Task: estimate the r²SCAN+rVV10 result for SiSbTe₃ (Cm).
Answer: cell length a 7.009 Å, cell length b 4.043 Å, unit-cell parameter c 10.59 Å, theoretical density 6.046 g/cc and average nearest-neighbor distance 2.874 Å

Task: estimate the GGA-PBEsol result for cubic K₃ScF₆.
Answer: median energy of optical excitations 13.79 eV